First-principles data

compound	symmetry	method	remark	result
caesium platinide	Pnma	r2SCAN+rVV10	-	volume 37.7 Å³/atom
KLuHgTe3	R-3m	hybrid DFT (HSE06)	-	computed band gap 1.34 eV
CaPuF5	P4/mmm	DFT (r2SCAN)	the magnetic order is undecided	net magnetic moment 0.71 μB/atom
H6O2ThBr6	P321	DD-r2SCANH with spin-orbit coupling	-	excess of the least direct gap over the band gap by DD-r2SCANH 0.01 eV
TcCr2O6	P4_2/mnm	r2SCAN+U	-	volume 10.1 Å³/atom
Ba3CuPdO5	Cmmm	DFT (r2SCAN)	-	volume 17.8 Å³/atom
Rb2TeS2	C2/c	DFT (r2SCAN)	-	net magnetic moment 0.00 μB/atom
NH3S2O2	Cm	r2SCAN+D4	-	volume 11.7 Å³/atom
KV2F6	P4/mmm	r2SCAN+U	-	density 3.29 g/cm³; energy above competing phases 5 meV/atom
Bi5Tl2O12	P-1	DFT (r2SCAN)	-	computed band gap 0.00 eV
Cu2LiF6	P4_2/mnm	DFT (r2SCAN)	-	largest atomic moment 1.07 μB; magnetisation 0.00 T
CuKI2	C2/m	r2SCAN+rVV10	-	computed least direct gap 3.01 eV